Relaxed structures from a DFT study of interstitial Mn at the perfect 60° dislocation in Si (Fd-3m)

They can include metastable forms and reference structures, such as a clean host or a free molecule. Learned potentials proposed many of the starting structures, and made any amorphous part.

The defect in the dipole's cell (MnSi576, charge +1, net moment 6 μB), relaxed in r2SCAN:
577
Lattice="18.2425 -18.9558 -1.0481 21.6862 18.9558 0.6063 0 0 15.3992" pbc="T T T"
Si 23.813 -0.406 -0.185
Si 25.945 0.459 -0.18
Si 17.627 -2.761 -0.06
Si 19.824 -16.199 0.009
Si 22.109 -15.401 0.022
Si 15.478 -3.597 0.007
Si 22.102 -3.562 -0.032
Si 24.311 -2.741 -0.008
Si 15.484 -15.43 0.064
Si 15.637 -13.079 0.133
Si 22.274 -13.033 0.071
Si 24.548 -12.271 0.113
Si 17.843 -12.249 0.087
Si 17.89 -9.889 0.106
Si 24.594 -9.877 0.11
Si 20.101 -9.085 0.082
Si 13.5 -6.831 0.144
Si 20.048 -6.722 0.052
Si 26.842 -6.653 0.127
Si 15.642 -5.949 0.087
Si 22.259 -5.927 0.052
Si 11.3 -3.178 0.142
Si 13.541 -9.148 0.173
Si 26.85 -9.079 0.17
Si 29.096 -5.768 0.192
Si 29.1 -3.315 0.152
Si 11.342 -9.877 0.34
Si 10.893 -0.929 0.331
Si 31.537 -2.635 0.356
Si 32.235 -0.33 0.449
Si 9.129 -6.14 0.48
Si 38.803 -0.426 0.516
Si 34.508 0.402 0.518
Si 6.914 -6.779 0.601
Si 9.145 -3.855 0.586
Si 34.95 2.736 0.728
Si 4.991 -2.745 0.754
Si 30.797 3.847 0.892
Si 33.027 6.773 0.877
Si 5.434 -0.41 0.968
Si 7.71 0.31 1.038
Si 1.151 0.414 0.974
Si 30.812 6.134 0.995
Si 29.054 0.906 1.149
Si 8.4 2.619 1.133
Si 28.597 9.871 1.137
Si 28.642 3.158 1.313
Si 10.842 3.288 1.342
Si 10.842 5.741 1.298
Si 26.436 6.822 1.323
Si 13.09 9.054 1.32
Si 26.398 9.14 1.299
Si 24.303 13.07 1.345
Si 17.677 5.913 1.431
Si 24.294 5.943 1.387
Si 13.095 6.629 1.362
Si 19.887 6.712 1.428
Si 19.837 9.075 1.398
Si 15.343 9.861 1.373
Si 22.047 9.882 1.371
Si 22.096 12.241 1.392
Si 15.393 12.258 1.372
Si 17.666 13.02 1.412
Si 24.457 15.422 1.416
Si 15.623 2.725 1.496
Si 22.305 2.75 1.536
Si 17.83 3.548 1.514
Si 24.451 3.589 1.467
Si 17.834 15.387 1.464
Si 20.119 16.189 1.474
Si 13.977 -0.457 1.675
Si 20.536 -0.413 1.726
Si 27.188 -0.3 1.746
Si 16.116 0.389 1.664
Si 22.711 0.408 1.733
Si 18.758 -15.397 1.945
Si 18.756 -3.568 1.881
Si 25.54 -3.502 1.948
Si 14.378 -2.807 1.927
Si 20.939 -2.76 1.871
Si 16.521 -16.236 1.968
Si 18.929 -13.037 2.002
Si 21.168 -12.237 1.997
Si 21.219 -9.87 2.007
Si 16.796 -9.097 2.036
Si 23.457 -9.082 2.025
Si 16.738 -6.743 2.012
Si 23.419 -6.702 1.988
Si 18.922 -5.928 1.969
Si 25.653 -5.887 2.027
Si 12.366 -3.906 2.046
Si 27.781 -2.614 2.005
Si 14.578 -12.26 2.066
Si 14.612 -9.923 2.094
Si 27.974 -9.924 2.114
Si 30.231 -6.624 2.142
Si 12.437 -6.188 2.122
Si 32.519 -5.883 2.245
Si 10.238 -9.16 2.303
Si 32.642 -3.497 2.286
Si 34.988 -2.761 2.348
Si 31.174 0.714 2.267
Si 10.231 -6.86 2.365
Si 35.502 -0.431 2.439
Si 5.866 -5.961 2.55
Si 8.126 -2.95 2.546
Si 37.771 0.383 2.455
Si 5.939 -3.634 2.647
Si 33.958 3.617 2.669
Si 10.847 -0.897 2.776
Si 31.753 2.94 2.758
Si 34.058 5.947 2.772
Si 2.19 -0.397 2.901
Si 4.478 0.407 2.938
Si 8.569 -0.668 2.959
Si 4.953 2.743 2.995
Si 29.718 6.832 2.97
Si 29.699 9.135 3.032
Si 7.3 3.465 3.061
Si 7.42 5.856 3.094
Si 27.55 6.056 3.226
Si 9.709 6.597 3.199
Si 11.963 9.898 3.224
Si 25.309 9.938 3.219
Si 12.15 2.624 3.323
Si 27.64 3.731 3.341
Si 14.287 5.875 3.308
Si 16.52 6.693 3.343
Si 23.188 6.736 3.31
Si 16.483 9.073 3.308
Si 23.136 9.089 3.288
Si 18.721 9.861 3.324
Si 18.774 12.229 3.335
Si 25.346 12.264 3.255
Si 21.014 13.031 3.329
Si 25.555 2.802 3.404
Si 14.397 3.493 3.385
Si 21.174 3.562 3.443
Si 21.007 5.92 3.358
Si 21.19 15.391 3.389
Si 23.433 16.222 3.37
Si 12.691 0.306 3.503
Si 18.992 2.749 3.46
Si 17.224 -0.423 3.632
Si 19.388 0.403 3.624
Si 23.922 -0.392 3.677
Si 26.085 0.491 3.669
Si 22.108 -3.555 3.817
Si 17.637 -2.766 3.797
Si 24.323 -2.739 3.841
Si 19.82 -16.196 3.86
Si 15.467 -15.43 3.9
Si 22.103 -15.394 3.871
Si 22.271 -13.028 3.92
Si 17.841 -12.25 3.935
Si 20.101 -9.084 3.93
Si 20.05 -6.719 3.898
Si 15.642 -5.955 3.942
Si 22.263 -5.922 3.899
Si 15.49 -3.601 3.853
Si 11.222 -2.997 3.856
Si 15.631 -13.075 3.971
Si 24.545 -12.267 3.96
Si 17.889 -9.89 3.954
Si 24.592 -9.875 3.958
Si 26.848 -9.077 4.018
Si 13.514 -6.87 4.049
Si 26.838 -6.652 3.974
Si 29.089 -5.766 4.035
Si 29.081 -3.315 3.987
Si 13.545 -9.181 4.052
Si 11.339 -9.901 4.195
Si 31.504 -2.641 4.189
Si 32.065 -0.308 4.207
Si 9.138 -6.095 4.318
Si 34.405 0.411 4.326
Si 6.925 -6.754 4.443
Si 9.137 -3.796 4.41
Si 38.799 -0.429 4.37
Si 5.016 -2.746 4.62
Si 34.925 2.736 4.559
Si 33.017 6.746 4.734
Si 1.13 0.42 4.819
Si 30.801 3.79 4.763
Si 5.537 -0.421 4.859
Si 30.803 6.088 4.857
Si 7.881 0.29 4.976
Si 8.434 2.626 4.994
Si 28.602 9.893 4.981
Si 26.426 6.861 5.119
Si 26.396 9.172 5.121
Si 10.858 3.297 5.201
Si 10.848 5.747 5.152
Si 24.295 5.955 5.228
Si 13.098 6.635 5.212
Si 13.089 9.06 5.168
Si 19.837 9.074 5.25
Si 15.345 9.86 5.226
Si 22.048 9.882 5.223
Si 22.098 12.242 5.245
Si 15.394 12.252 5.225
Si 24.309 13.065 5.207
Si 15.612 2.725 5.343
Si 28.709 2.996 5.291
Si 24.444 3.604 5.311
Si 17.673 5.91 5.282
Si 19.886 6.709 5.28
Si 17.666 13.017 5.263
Si 17.834 15.382 5.314
Si 24.474 15.42 5.28
Si 20.116 16.186 5.323
Si 22.302 2.758 5.379
Si 17.826 3.542 5.363
Si 13.845 -0.502 5.497
Si 16.011 0.377 5.498
Si 22.721 0.416 5.549
Si 20.556 -0.411 5.559
Si 18.763 -3.57 5.736
Si 20.947 -2.759 5.722
Si 27.239 -0.326 5.658
Si 16.503 -16.231 5.812
Si 18.748 -15.401 5.795
Si 21.165 -12.24 5.848
Si 23.415 -6.705 5.839
Si 18.932 -5.928 5.82
Si 12.293 -3.737 5.809
Si 25.538 -3.51 5.801
Si 14.38 -2.81 5.764
Si 18.924 -13.04 5.852
Si 14.595 -12.274 5.921
Si 21.216 -9.872 5.857
Si 16.802 -9.094 5.887
Si 23.455 -9.085 5.875
Si 16.748 -6.74 5.863
Si 12.389 -6.062 5.938
Si 25.65 -5.893 5.879
Si 27.782 -2.641 5.862
Si 14.63 -9.948 5.954
Si 27.974 -9.918 5.963
Si 30.229 -6.614 5.988
Si 10.242 -9.143 6.143
Si 32.517 -5.873 6.09
Si 32.64 -3.482 6.12
Si 10.223 -6.84 6.205
Si 34.984 -2.755 6.19
Si 31.363 0.658 6.22
Si 35.448 -0.418 6.255
Si 37.742 0.388 6.29
Si 29.08 0.892 6.341
Si 5.883 -5.956 6.405
Si 8.188 -2.949 6.419
Si 5.984 -3.626 6.511
Si 34 3.625 6.53
Si 31.814 2.937 6.625
Si 34.074 5.952 6.627
Si 2.17 -0.393 6.727
Si 4.439 0.418 6.746
Si 4.952 2.749 6.835
Si 29.711 6.852 6.81
Si 8.771 -0.725 6.916
Si 7.3 3.48 6.901
Si 7.419 5.867 6.939
Si 29.704 9.152 6.874
Si 27.505 6.182 7.047
Si 9.708 6.604 7.047
Si 27.574 3.9 7.109
Si 23.142 9.09 7.14
Si 11.962 9.905 7.073
Si 25.327 9.914 7.079
Si 25.364 12.251 7.111
Si 12.152 2.593 7.181
Si 25.554 2.818 7.235
Si 14.393 3.483 7.237
Si 14.283 5.869 7.158
Si 21.014 5.919 7.209
Si 16.517 6.688 7.194
Si 23.197 6.738 7.16
Si 16.48 9.068 7.159
Si 18.718 9.858 7.174
Si 18.771 12.226 7.185
Si 21.009 13.028 7.179
Si 21.182 15.388 7.236
Si 23.419 16.226 7.212
Si 18.995 2.749 7.309
Si 21.178 3.559 7.293
Si 17.221 -0.419 7.446
Si 12.754 0.279 7.426
Si 23.83 -0.395 7.52
Si 19.397 0.403 7.452
Si 25.961 0.479 7.477
Si 17.627 -2.76 7.639
Si 19.823 -16.199 7.707
Si 22.109 -15.401 7.721
Si 15.478 -3.597 7.707
Si 22.11 -3.556 7.67
Si 24.32 -2.731 7.69
Si 15.478 -15.43 7.766
Si 15.635 -13.079 7.833
Si 22.274 -13.032 7.77
Si 24.548 -12.27 7.812
Si 17.842 -12.248 7.787
Si 17.89 -9.889 7.806
Si 24.594 -9.875 7.809
Si 20.102 -9.083 7.782
Si 13.5 -6.832 7.844
Si 20.05 -6.72 7.751
Si 26.842 -6.65 7.825
Si 15.642 -5.949 7.786
Si 22.263 -5.922 7.751
Si 29.099 -3.308 7.842
Si 11.3 -3.178 7.842
Si 13.541 -9.15 7.872
Si 26.85 -9.077 7.87
Si 29.094 -5.762 7.892
Si 11.341 -9.88 8.039
Si 31.532 -2.643 8.047
Si 10.894 -0.93 8.03
Si 32.204 -0.338 8.146
Si 9.129 -6.14 8.18
Si 38.796 -0.424 8.209
Si 34.484 0.402 8.225
Si 6.914 -6.78 8.3
Si 9.145 -3.855 8.286
Si 34.942 2.735 8.427
Si 4.991 -2.745 8.453
Si 30.798 3.838 8.587
Si 33.026 6.77 8.576
Si 5.436 -0.41 8.667
Si 7.711 0.31 8.737
Si 1.147 0.414 8.671
Si 30.812 6.127 8.696
Si 29.021 0.933 8.786
Si 8.4 2.62 8.832
Si 28.598 9.87 8.835
Si 28.636 3.177 9.02
Si 10.842 3.289 9.041
Si 10.842 5.742 8.996
Si 26.436 6.823 9.024
Si 13.088 9.058 9.015
Si 26.398 9.141 9.001
Si 24.303 13.069 9.045
Si 17.677 5.913 9.13
Si 24.293 5.946 9.086
Si 13.094 6.632 9.06
Si 19.887 6.711 9.126
Si 19.837 9.075 9.097
Si 15.343 9.861 9.074
Si 22.047 9.881 9.071
Si 22.097 12.24 9.092
Si 15.391 12.257 9.071
Si 17.665 13.021 9.112
Si 24.458 15.421 9.115
Si 15.622 2.725 9.194
Si 22.304 2.753 9.235
Si 17.829 3.548 9.212
Si 24.45 3.595 9.158
Si 17.831 15.389 9.161
Si 20.117 16.189 9.174
Si 13.976 -0.458 9.374
Si 20.536 -0.412 9.425
Si 16.115 0.389 9.362
Si 22.711 0.412 9.429
Si 27.176 -0.294 9.45
Si 18.76 -15.396 9.643
Si 18.755 -3.568 9.58
Si 14.377 -2.807 9.626
Si 20.939 -2.759 9.57
Si 16.524 -16.234 9.666
Si 18.931 -13.036 9.7
Si 21.17 -12.235 9.696
Si 21.221 -9.867 9.706
Si 16.795 -9.098 9.736
Si 23.46 -9.079 9.724
Si 16.738 -6.744 9.712
Si 23.422 -6.697 9.688
Si 18.922 -5.928 9.668
Si 25.659 -5.884 9.729
Si 12.365 -3.906 9.746
Si 25.542 -3.495 9.653
Si 27.799 -2.611 9.711
Si 14.574 -12.263 9.766
Si 14.61 -9.925 9.794
Si 27.974 -9.925 9.812
Si 30.232 -6.628 9.836
Si 12.436 -6.189 9.821
Si 32.518 -5.885 9.946
Si 10.238 -9.161 10.002
Si 32.64 -3.497 9.974
Si 34.988 -2.759 10.048
Si 31.15 0.711 9.982
Si 10.231 -6.861 10.065
Si 35.508 -0.431 10.131
Si 5.866 -5.961 10.249
Si 8.126 -2.95 10.245
Si 37.776 0.385 10.152
Si 5.939 -3.634 10.346
Si 33.951 3.609 10.371
Si 10.847 -0.897 10.475
Si 31.737 2.943 10.474
Si 34.052 5.942 10.473
Si 2.19 -0.397 10.596
Si 4.479 0.406 10.635
Si 8.569 -0.668 10.658
Si 4.953 2.743 10.693
Si 29.716 6.832 10.668
Si 29.698 9.135 10.731
Si 7.3 3.464 10.759
Si 7.419 5.855 10.793
Si 27.549 6.058 10.931
Si 9.709 6.595 10.898
Si 11.962 9.895 10.923
Si 25.309 9.938 10.92
Si 12.15 2.624 11.022
Si 27.636 3.731 11.047
Si 14.287 5.876 11.005
Si 16.52 6.692 11.043
Si 23.188 6.733 11.011
Si 16.483 9.072 11.007
Si 23.136 9.087 10.989
Si 18.721 9.86 11.023
Si 18.775 12.228 11.033
Si 25.345 12.264 10.955
Si 21.014 13.03 11.028
Si 25.547 2.81 11.102
Si 14.396 3.493 11.083
Si 21.171 3.562 11.141
Si 21.005 5.92 11.058
Si 21.19 15.391 11.087
Si 23.434 16.222 11.069
Si 12.691 0.305 11.202
Si 18.99 2.749 11.158
Si 17.221 -0.423 11.33
Si 19.384 0.403 11.321
Si 23.902 -0.397 11.38
Si 26.062 0.499 11.372
Si 22.103 -3.556 11.516
Si 17.635 -2.766 11.496
Si 24.317 -2.74 11.542
Mn 29.226 -0.488 11.473
Si 19.822 -16.196 11.558
Si 15.481 -15.419 11.599
Si 22.104 -15.394 11.57
Si 22.271 -13.029 11.619
Si 17.846 -12.246 11.634
Si 20.103 -9.083 11.63
Si 20.05 -6.718 11.597
Si 15.641 -5.956 11.641
Si 22.263 -5.922 11.599
Si 15.489 -3.601 11.551
Si 11.222 -2.998 11.555
Si 15.636 -13.068 11.671
Si 24.545 -12.269 11.659
Si 17.891 -9.887 11.654
Si 24.59 -9.877 11.657
Si 26.847 -9.085 11.718
Si 13.513 -6.871 11.748
Si 26.833 -6.664 11.676
Si 29.092 -5.812 11.747
Si 29.08 -3.341 11.694
Si 13.544 -9.181 11.752
Si 11.338 -9.902 11.895
Si 31.517 -2.637 11.887
Si 32.132 -0.301 11.916
Si 9.138 -6.095 12.017
Si 34.471 0.43 12.04
Si 6.924 -6.753 12.142
Si 9.137 -3.797 12.11
Si 38.808 -0.431 12.064
Si 5.016 -2.746 12.32
Si 34.942 2.753 12.263
Si 33.016 6.746 12.435
Si 1.135 0.419 12.515
Si 30.794 3.798 12.473
Si 5.536 -0.422 12.557
Si 30.8 6.097 12.559
Si 7.88 0.289 12.675
Si 8.433 2.626 12.693
Si 28.6 9.894 12.68
Si 26.423 6.861 12.823
Si 26.395 9.172 12.822
Si 10.857 3.296 12.9
Si 10.848 5.746 12.851
Si 24.294 5.949 12.931
Si 13.099 6.633 12.911
Si 13.09 9.057 12.867
Si 19.836 9.074 12.949
Si 15.345 9.858 12.925
Si 22.048 9.881 12.923
Si 22.098 12.241 12.944
Si 15.395 12.251 12.923
Si 24.308 13.066 12.906
Si 15.611 2.725 13.042
Si 28.709 2.988 12.995
Si 24.438 3.594 13.018
Si 17.673 5.909 12.982
Si 19.885 6.709 12.98
Si 17.667 13.015 12.961
Si 17.836 15.38 13.011
Si 24.473 15.42 12.979
Si 20.118 16.185 13.021
Si 22.294 2.756 13.079
Si 17.825 3.542 13.063
Si 13.844 -0.503 13.197
Si 16.01 0.377 13.197
Si 20.545 -0.415 13.257
Si 22.706 0.414 13.251
Si 18.759 -3.572 13.434
Si 20.941 -2.76 13.421
Si 27.221 -0.333 13.378
Si 16.51 -16.23 13.512
Si 18.753 -15.4 13.494
Si 21.166 -12.24 13.548
Si 23.414 -6.707 13.539
Si 18.93 -5.93 13.519
Si 12.293 -3.737 13.509
Si 25.526 -3.517 13.499
Si 14.38 -2.811 13.463
Si 18.926 -13.04 13.551
Si 14.596 -12.273 13.621
Si 21.216 -9.872 13.557
Si 16.802 -9.094 13.587
Si 23.456 -9.087 13.575
Si 16.746 -6.74 13.562
Si 12.388 -6.062 13.637
Si 25.651 -5.898 13.58
Si 27.78 -2.658 13.576
Si 14.63 -9.947 13.654
Si 27.975 -9.921 13.664
Si 30.237 -6.631 13.699
Si 10.241 -9.143 13.843
Si 32.52 -5.872 13.788
Si 32.643 -3.477 13.833
Si 10.222 -6.84 13.904
Si 34.993 -2.755 13.889
Si 31.391 0.66 13.921
Si 35.486 -0.424 13.965
Si 37.766 0.386 13.989
Si 5.883 -5.956 14.104
Si 8.188 -2.949 14.119
Si 29.094 0.889 14.073
Si 5.983 -3.626 14.211
Si 34.005 3.627 14.233
Si 31.814 2.949 14.33
Si 34.074 5.954 14.328
Si 2.169 -0.393 14.427
Si 4.439 0.418 14.446
Si 4.952 2.749 14.535
Si 29.707 6.855 14.512
Si 8.77 -0.725 14.616
Si 7.3 3.479 14.6
Si 7.418 5.865 14.639
Si 29.701 9.155 14.573
Si 27.504 6.174 14.746
Si 9.709 6.602 14.747
Si 27.569 3.889 14.816
Si 23.142 9.089 14.84
Si 11.966 9.895 14.776
Si 25.326 9.915 14.779
Si 25.363 12.252 14.811
Si 12.152 2.592 14.881
Si 25.551 2.805 14.943
Si 14.393 3.483 14.937
Si 14.283 5.868 14.859
Si 21.013 5.919 14.909
Si 16.516 6.687 14.894
Si 23.196 6.735 14.862
Si 16.481 9.067 14.858
Si 18.718 9.858 14.873
Si 18.772 12.225 14.885
Si 21.01 13.028 14.878
Si 21.182 15.388 14.935
Si 23.419 16.226 14.911
Si 18.993 2.749 15.009
Si 21.176 3.558 14.996
Si 17.219 -0.419 15.146
Si 12.754 0.279 15.126
Si 19.394 0.401 15.153
